Computed values

crystal; symmetry; system; theory; calculated band gap [eV]
Cd3Zn2Se2Te3; Imm2; (010) surface, 8.7 Å film; HISS; 2.30
monoclinic Sc5SnTe5(100) slab; C2/m, monoclinic; 18.4 Å slab; DFT-r2SCAN; 0.00
hexagonal La3RhPt2In3(10-10) slab; P-62m, hexagonal; 19.9 Å slab; DFT-HSE06; 0.00
tetragonal MgAuZn2(100) slab; I-4m2, tetragonal; 8.1 Å slab; DFT-HSE06; 0.00
monoclinic Ca2LaInSe3S; Pm, monoclinic; -; MS1; 0.25
monoclinic Hf2Ti2Se5Te3; Pm, monoclinic; two-dimensional structure, layer count 1; DFT-r2SCAN; 0.00
monoclinic Sr2UCuAgS5; Cm, monoclinic; -; DFT-HSE06; 1.61
beta-molybdenum disilicide; P6_222, hexagonal; -; DFT-HSE06; 0.56
orthorhombic ZrIr2Si(001) slab; Cmcm, orthorhombic; 10.3 Å slab; DFT-r2SCAN; 0.00
tetragonal TiTaWAl(110) slab; P4mm, tetragonal; 11.5 Å slab; DFT-HSE06; 0.00
monoclinic Cd3O2Cl2(010) slab; P2_1/c, monoclinic; 10.1 Å slab; rMGGAC; 2.03
tetragonal LaZnSi(100) slab; I-4m2, tetragonal; 6.3 Å slab; HISS+SOC; 0.00